First-principles data

According to r²SCAN, WAlO₄ (space group C2/m) (+2% biaxial strain in the (001) plane) has a wavenumber of the lowest-lying optical phonon at the Brillouin zone centre (negative if imaginary) of 146.6 1/cm.

At the PET-OMat-S (machine-learned potential) level, Be₂Zn₄Se₂Te₃S (space group Cm) shows a transverse elastic wave velocity in the polycrystal of 2.455 km s⁻¹ and a Debye temperature ΘD from the average sound velocity of 283.3 K.

At the PET-OMat-S (machine-learned potential) level, Hf₂V₂CN₃ (space group Cmmm) shows an atomic volume of 11 A^3/atom.

At the GGA-PBEsol level, Ag3Al5 (space group Pmm2) shows a compression modulus of 99 GPa.

At the HSE level, InCu₂Sb (space group R3̄m) (remark: doubtful: it relaxed to a cell whose proportions differ from the given one's by over 8%) shows a formation enthalpy of 0.1 eV per atom.

According to r2SCAN+SOC, ReIr₅ (space group Cmmm) (-1.5% biaxial strain in the (001) plane) has a density of states within about 0.2 eV of the Fermi energy of 0.729 states/eV per atom, a ΔE vs. the undeformed cell of 14.27 meV/atom and an average in-plane stress (tensile positive) of -10.94 GPa.

At the r²SCAN level, Pb₃CdTe₂S₂ (space group Pmmm) (remark: doubtful: the cell and its end members may not have kept one structure) shows a mixing energy relative to Pb₃CdS₄ and Pb₃CdTe₄ in the Pmmm structure of 116.2 meV/atom.

At the LDA level, BeCd₃Te₃Se (space group R3m) (remark: doubtful: it includes the strain energy of another functional's geometry) shows a formation enthalpy of -0.4 eV per atom.

At the r2SCAN+SOC level, ZrRuGa (space group P6̄2m) shows a formation enthalpy of -0.7 eV per atom.

According to HSE, Al₄NP₂Sb (space group P3m1) (on the lattice of Ga4NP2Sb) has a density of states within about 0.2 eV of the Fermi energy of 0.075 states/eV per atom.

According to LDA, RhSn₂ (space group Fm3̄m) (remark: doubtful) has a density of states within about 0.4 eV of the Fermi energy of 0.419 states/eV per atom.

At the PET-OMAD-S (machine-learned potential) level, AuSn₂Sb (space group R3̄m) (+3% biaxial strain in the (0001) plane) shows a ΔE vs. the undeformed cell of 6.591 meV/atom and an average in-plane stress (tensile positive) of 1.232 GPa.

At the GGA-PBEsol level, Sc2SiO5 (space group Cmc21) shows a compression modulus of 138 GPa.

At the BLYP level, Fe₂Mn₅CoAl₄ (space group I4mm) (remark: doubtful: it includes the strain energy of another functional's geometry) shows a mixing energy relative to FeCo₃Al₂ and FeMn₃Al₂ in the P4/mmm structure of 22.25 meV/atom.

According to r2SCAN+D3(BJ)-ATM, Sr₂TiSnO₆ (space group C2/m) has a formation enthalpy of -3.0 eV per atom.

At the rVV10 level, gallium dibromide (space group C2/m) shows a highest Γ-point phonon frequency of the simulation cell of 294.0 1/cm.